First-principles data

Crystal	System	Functional	¹⁴N nuclear quadrupole coupling constant [MHz]	Spin density integrated over the atom's Voronoi cell [electrons]
sinoite (Si2N2O)	vacancy–C defect pair (V_N–C_N), charge +3, spin 1/2, about C1 symmetry, nucleus: N with 3 Si at 1.64 to 1.76 Å, 2.88 Å from the atom with the most spin	r2SCAN on HSE06 geometries	-2.00	0.036